{"formula": "BaAg2", "sg": "Imma", "case": "on the lattice of BaZn2", "xc": "r2SCAN", "electronic density of states near the Fermi level (within about 0.4 eV) [states/eV per atom]": 0.438, "Hill shear modulus [GPa]": 17.10, "modulus of elasticity (Hill average) [GPa]": 46.46, "Poisson's ratio (Hill)": 0.359, "longitudinal sound velocity v_l (polycrystalline) [km/s]": 3.198, "v_t (polycrystal) [km/s]": 1.501}